ωB97X-D3(BJ) run on reactant complex of the gas-phase protolysis MnCp2 + CH3C(O)OH → Mn(CH3C(O)O)Cp + CpH, sextet finished: Mn-C distance (bond that the reaction breaks) = 2.36 Å, Mn-C Mayer bond order (bond that the reaction breaks) = 1.13, H-O distance (bond that the reaction breaks) = 0.98 Å, H-O Mayer bond order (bond that the reaction breaks) = 0.89, Mn-O distance (bond that the reaction forms) = 2.28 Å, Mn-O Mayer bond order (bond that the reaction forms) = 0.24